{"compound": "HfF4(100)", "system": "reaction HfI* + F* + SiI4(g) → HfI2* + SiFI3(g) at a top Hf atom (originally bonded to 6 F), 1.52 nm² cell", "method": "rev-vdW-DF2//r2SCAN+rVV10", "remark": "not checked against measurements; a state may be metastable", "ΔE of ligand uptake [eV]": 0.09}
{"compound": "pair of neutral Mn and Ba atoms in vacuum", "system": "lowest-energy spin-unrestricted solution found", "method": "scalar-relativistic r2SCAN", "⟨S**2⟩ at r = 2.2 Å": 4.48, "⟨S**2⟩ at r = 2.4 Å": 4.86, "⟨S**2⟩ at r = 2.6 Å": 5.15}
{"compound": "Σ7 (321)[-111] symmetric tilt grain boundary in bcc W", "system": "T = 0 K, tension ⊥ GB, fixed transverse cell, 60-site bicrystal, min. width 5.5 Å, GB–GB distance 13 Å, E_cut = 520 eV", "method": "GGA-PBEsol", "remark": "not checked against measurements; usually a few % past an instability", "theoretical tensile strength (peak normal stress) [GPa]": 33.1}
{"compound": "interstitial O in amorphous In-Zn oxide (In:Zn = 1:3)", "system": "at a site where it rests at charge 0 as a peroxide ion, with O bonded to Zn at 1.94 Å, In at 2.17 Å, and O bonded to Zn at 1.98 Å, In at 2.24 Å, In at 2.63 Å", "method": "HSE06", "remark": "a learned potential made the glass; not checked against measurements, and a related check on crystals missed; a single hole may be bound too weakly; one site in one model", "(0/-) thermodynamic transition level below the conduction band edge [eV]": 0.18, "(0/-) thermodynamic transition level above the valence band edge [eV]": 1.95}
{"compound": "amorphous SiO2 with 4.1 OH per nm²", "system": "reaction C4H12NSi* + H2 → C4H13NSi + H* at a full inhibitor layer of bis(dimethylamino)dimethylsilane (bound by SiMe2(NMe2)2 + H* → SiC4H12N* + C2H7N; 2.1 per nm²), 1.45 nm² cell, gas at 10 Pa", "method": "transition-state theory on HSE06-D3(BJ)//r2SCAN+rVV10", "remark": "r2SCAN+rVV10 missed its lab check on layers' densities and losses; one patch of a glass that a learned potential made; the slab has a lower form", "k_B T² d ln k/dT for the reaction from the adsorbed state at 250 °C [eV]": 2.58, "log10 of the rate constant from the adsorbed state in s⁻¹ at 250 °C": -13.5, "log10(k_rev/s⁻¹) at 250 °C": -3.0, "E_a for desorption of the gaseous product (Arrhenius, 250 °C) [eV]": 0.65, "log10[k_des(product) (s⁻¹)] at 250 °C": 10.9, "log10 of the reactive uptake coefficient at 250 °C": -27.1}
{"compound": "SiBr3I on the Si-terminated (10-12) surface of TaSi2", "method": "detailed balance with unit sticking on optB88-vdW//rev-vdW-DF2", "remark": "the same calculation in rev-vdW-DF2 missed its lab check on binding energies", "log10 of the thermal desorption rate constant k_des in s⁻¹ at 200 °C": 10.9, "log10 of the thermal desorption rate constant k_des in s⁻¹ at 300 °C": 11.9, "log10 of the thermal desorption rate constant k_des in s⁻¹ at 400 °C": 12.6}
{"compound": "H-passivated Si(100)-2×1 surface made up of H–Si–Si–H dimers", "system": "band of the twist of CH2 bonded to two C (one mode per cell) at the reacting site after the step Si-H* + Si(nPr)(OMe)3 → Si-Si(nPr)(OMe)2* + MeOH, cell area 1.2 nm²", "method": "GGA-PBEsol", "remark": "not checked against measurements; the product may have lower forms; rough, from few k-points", "per-cell infrared absorption intensity summed over x and y in the surface plane [km/mol]": 5.3}
{"compound": "the reaction Ir(CH2CHCH2)(CO)3* → Ir(CH2CHCH)(CO)3* + H* on Si-terminated IrSi(011) (axes b < a < c)", "method": "optB88-vdW//rev-vdW-DF2", "remark": "the same calculation in rev-vdW-DF2 missed its lab check", "activation energy (E_a) relative to the adsorbed reactant state [eV]": 1.71, "saddle-point energy with respect to the gaseous reactant [eV]": -1.11}
{"compound": "low-density a-InGaZnO4 (ρ = 5.53 g/cm³)", "system": "H atom (neighbours Ga at 1.72 Å (which has 4 O), Zn at 1.78 Å (3 O); nearest O at 2.64 and 2.66 Å) at an O vacancy holding one H (charge +1; as H on metal; the missing O was bonded to 1 Ga and 3 Zn; nearest metals Ga at 1.9 Å, Zn at 2.1 Å, Zn at 2.7 Å, Zn at 3.3 Å and Zn at 3.4 Å)", "method": "LAK on r2SCAN geometries", "remark": "such values missed their lab check, which had only other elements; a learned potential made the glass; the sign means little, as η is near 1", "²H quadrupole coupling constant C_Q [MHz]": -0.037, "quadrupolar asymmetry parameter η_Q": 0.92}
{"compound": "clean AlN(10-10) surface", "system": "surface N atom (bonded to 4 Al; 0.1 Å below the adsorbate-free surface's top heavy atom) beside reacted CF2 (split into CF (on Al and N) and F (on Al)), areal coverage of 1.08 per square nanometer", "method": "r2SCAN+rVV10", "remark": "other products may be lower", "shortest N–Al bond [Å]": 1.87, "longest N–Al bond length [Å]": 1.95}
{"compound": "the gas-phase reaction Hf(N(CH3)2)3Cp + HOSiH2OSiH2OH → Hf(OSiH2OSiH2OH)(N(CH3)2)2Cp + HN(CH3)2", "system": "second reactant: a molecular model of a pair of neighbouring silanols; surface modeled: silica", "method": "ωB97X-D3(BJ)", "S(products) − S(reactants) at 298 K and 1 bar [J/(mol K)]": -45.1, "zero-point vibrational energy contribution to the heat of reaction [kJ mol⁻¹]": 9.1}
{"compound": "electron-impact ion-pair formation from gas-phase SnF4(PH3) giving SnF3(PH3)⁺ and F⁻", "method": "r2SCAN-D4//ωB97X-D3(BJ)", "remark": "not checked against measurements", "0 K thermochemical limit for the reaction [eV]": 9.12}
{"compound": "AbBcA BaCcB-stacked bilayer In2S3 (α-In2Se3 structure) with the tetrahedral sides facing outward", "system": "site letters run upward, cations lowercase and anions uppercase, doped between two symmetric gate electrodes, Fermi statistics at 300 K, nuclei fixed", "method": "LDA", "remark": "not checked against measurements; rough if the carriers fill a light pocket", "Fermi level measured upward from the valence band edge for a 2D hole concentration of 3×10¹³ cm⁻² [meV]": 30, "Fermi level measured upward from the valence band edge for a 2D hole concentration of 1×10¹³ cm⁻² [meV]": 61, "Fermi level measured upward from the valence band edge for a 2D hole concentration of 0.3×10¹³ cm⁻² [meV]": 93, "electron chemical potential referenced to the conduction band minimum (CBM) at n_2D = 0.3×10¹³ cm⁻² [meV]": 36, "electron chemical potential referenced to the conduction band minimum (CBM) at n_2D = 1×10¹³ cm⁻² [meV]": 107, "electron chemical potential referenced to the conduction band minimum (CBM) at n_2D = 3×10¹³ cm⁻² [meV]": 295}
{"compound": "C15 LaRh2", "space_group": "Fd-3m", "system": "r2SCAN-optimized geometry", "method": "r2SCAN with spin–orbit coupling + Boltzmann transport with a constant mean free path", "remark": "the same calculation in r2SCAN missed its lab check", "initial slope dρ_H/dB of the ordinary Hall resistivity at 295 K (negative if electron-like) [×10⁻¹⁰ m³/C]": 2.52}
{"compound": "gaseous SiCpF3", "system": "name: (cyclopentadienyl)trifluorosilane", "method": "ωB97M-V//ωB97X-D3(BJ)", "E(cation, optimized) − E(cation, neutral geometry) [eV]": -0.33}
{"compound": "clean (0001) surface of ruthenium", "system": "reaction Hf(NMe2)4 → C8H23HfN4* + H* (by C-H scission; Hf(NMe2)4 = tetrakis(dimethylamido)hafnium) at a full inhibitor layer of HCOOH (bound by HCOOH → CHO2* + ½ H2; 7.6 per nm²), less one molecule per cell,, 1.57 nm² supercell", "method": "r2SCAN+rVV10", "remark": "the inhibitors move aside, over an unknown barrier", "reacting C-H distance at the transition state [Å]": 1.57, "reacting H-Ru distance at the transition state [Å]": 1.78, "reacting C-Ru distance at the transition state [Å]": 4.13}
{"compound": "gas-phase dissociative electron attachment e⁻ + SiHMe(OEt)2 → SiMe(OEt)2⁻ + H", "method": "ωB97M-V//ωB97X-D3(BJ)", "remark": "not checked against measurements", "0 K thermochemical limit for the reaction [eV]": 2.83}
{"compound": "β-trisilicon tetranitride", "system": "B_Si, chemical potentials referenced to the elemental phases", "method": "r2SCAN with HSE06 band edges", "remark": "not checked against measurements", "midgap formation energy [eV]": 1.17, "favored charge state for the Fermi level at the gap center [e]": -1}
{"compound": "pair of neutral Mg and Au atoms in vacuum", "system": "ΔE = E_pair − ΣE_atom, lowest electronic state identified", "method": "scalar-relativistic LDA", "remark": "not checked against measurements", "interatomic potential at 0.25 Å [eV]": 8950.1, "interatomic potential at 0.3 Å [eV]": 5729.8, "interatomic potential at 0.35 Å [eV]": 3856.3, "interatomic potential at 0.4 Å [eV]": 2695.2, "interatomic potential at 0.45 Å [eV]": 1927.0, "interatomic potential at 0.5 Å [eV]": 1399.7}
{"compound": "amorphous HfO2 with 6.7 OH per nm²", "system": "(cyclopentadienyl)tris(dimethylamido)hafnium adsorbed on a full inhibitor layer of butyltrihydroxysilane (bound by Si(nBu)(OH)3 + OH* → SiC4H11O3* + H2O; 4.2 per nm²), less one molecule per cell,, 1.19 nm² cell, gas at 10 Pa", "method": "transition-state theory on HSE06-D3(BJ)//r2SCAN+rVV10", "remark": "not checked against measurements; one patch of a glass that a learned potential made; the reference layer relaxed to a lower form; with estimated vibrations", "log10 of the equilibrium fractional coverage of the molecular (non-dissociated) precursor state at 250 °C, ignoring its reactions": -7.3}
{"compound": "amorphous oxide with a metal composition of In:Ga:Zn = 1:1:4", "system": "O atom (bonded to 1 In and 3 Zn at 1.96 to 2.24 Å), defect-free, melt-quenched sample 3", "method": "HSE06 on r2SCAN geometries", "remark": "such values missed their lab check; a learned potential made the glass", "oxygen-17 quadrupolar coupling C_Q [MHz]": -2.33}
{"compound": "the reaction Rh(chd)* + O* → Rh(cyclo[CH2CHCHCHCHCH])* + OH* on Rh(111)", "system": "chd: 1,3-cyclohexadiene", "method": "rev-vdW-DF2", "remark": "this method missed its lab check", "reaction barrier referenced to the separately adsorbed reactants [eV]": 0.99}
{"compound": "substitution step from [TaO(OH)3(H2O)2] + H4SiO4 to [Ta(H3SiO4)(OH)4(H2O)] + H2O in water", "system": "ligand, in any protonation state: silicate", "method": "PBE0-D3(BJ)/SMD//B3LYP-D4 with no outer waters", "remark": "not checked against measurements, and ωB97M-V/SMD's mean absolute error on binding constants is 8.1 log units", "log K_eq at 25 °C": 5.0}
{"compound": "Ru/TiC(100) (single adatom, bare surface)", "method": "transition-state theory on rev-vdW-DF2 with r2SCAN+rVV10's prefactor", "remark": "the same calculation in r2SCAN+rVV10 missed its lab check on barriers", "per-path rate constant for hopping in the lowest-barrier direction at 25 °C [s⁻¹]": 83000, "per-path rate constant for hopping in the lowest-barrier direction at 100 °C [s⁻¹]": 3.1e+06, "per-path rate constant for hopping in the lowest-barrier direction at 250 °C [s⁻¹]": 2e+08, "per-path rate constant for hopping in the lowest-barrier direction at 400 °C [s⁻¹]": 2e+09}
{"compound": "(B, Gd)-codoped w-AlN with B on 8.33% and Gd on 8.33% of cation sites", "system": "stress-free, Al40B4Gd4N48 SQS supercell, one configuration, monodomain", "method": "LDA", "remark": "not checked against measurements", "C11 [GPa]": 339, "C12 [GPa]": 139, "C13 [GPa]": 125, "C33 [GPa]": 330, "C44 [GPa]": 96}
{"compound": "the aqueous reaction S(O)2(OH)(OOH) + Si2H6 → H2SO4 + SiH3(OSiH3)", "system": "undissociated molecules at 1 mol/L in pure water, no explicit solvent", "method": "ωB97M-V/C-PCM//B3LYP-D4", "remark": "checked against only a few measurements", "free-energy change ΔG from reactants to products at 25 °C [kJ mol⁻¹]": -526.2}
{"compound": "AlH(CH3CH(CH3)O)* → AlH* + CH3CH(CH3)O* on the Al-terminated Al3Ti(110) surface", "method": "RPBE//rev-vdW-DF2", "remark": "the saddle has no imaginary mode on a rigid slab", "activation energy (E_a) relative to the adsorbed reactant state [eV]": 0.64}
{"compound": "a-Ta2O5 functionalized with OH at 4.7 groups/nm²", "system": "surface O atom (bonded to 2 Ta; 3.0 Å below the surface's top heavy atom; one of 10 alike)", "method": "PBEsol ΔSCF on r2SCAN+rVV10 geometries", "remark": "its lab check passed, but had no case like this; one small patch, and a learned potential made the glass; the surface is metastable, as it has a lower form", "O 1s ionization potential (IP, relative to vacuum, aligned to one experimental line) [eV]": 535.36, "ΔBE(O 1s) vs. the substrate peak [eV]": 0.02}
{"compound": "a Ge dangling bond (backed by two Si and one Ge) near the interface of SiO2 on relaxed Si0.25Ge0.75(001)", "system": "0.9 Å into the Si0.25Ge0.75 from interface 1, total charge 0, reaction: Ge-H → bare Ge + H in a nearby bond", "method": "r2SCAN + harmonic transition-state theory", "remark": "one path at one site in one model; the products have a lower arrangement; only H's modes are counted, with one too many at the saddle; no tunnelling; the same calculation in HSE06 missed its lab check", "hydrogen-to-deuterium isotope effect on the backward reaction rate at 125 °C": 1.2, "hydrogen-to-deuterium isotope effect on the backward reaction rate at 400 °C": 1.1}
{"compound": "molecular O2 trapped interstitially in an amorphous In/Ga/Zn oxide, In:Ga:Zn = 4:1:1", "system": "void-edge site that at charge 0 holds triplet O2 bound end-on to In, O–In = 2.49 Å, distal O not bonded to a metal", "method": "DD-PBE0", "remark": "a learned potential made the glass; not checked against measurements, and a related check on crystals missed; one site in one model; includes a lasting rearrangement of the glass", "effective correlation energy U [eV]": 0.04}
{"compound": "gas-phase reaction AsH2Br → AsH + HBr", "method": "transition-state theory on ωB97M(2)//ωB97M-V", "remark": "not checked against measurements; the products need a change of spin", "decadic logarithm of k∞ in s⁻¹ at a temperature of 200 °C": -12.5, "decadic logarithm of k∞ in s⁻¹ at a temperature of 300 °C": -7.8, "decadic logarithm of k∞ in s⁻¹ at a temperature of 400 °C": -4.5}
{"compound": "YGaI", "space_group": "P-3m1", "system": "r2SCAN structure", "method": "r2SCAN with spin–orbit coupling", "remark": "without dispersion, so weakly bound layers or chains may lie too far apart", "(ρ₀λ)_a, constant mean free path [×10⁻¹⁶ Ω m²]": 80.9, "ρ₀λ product along c (constant mean free path approximation) [×10⁻¹⁶ Ω m²]": 281, "ρ_0λ from the directionally averaged conductivity in the constant-mean-free-path approximation [×10⁻¹⁶ Ω m²]": 106}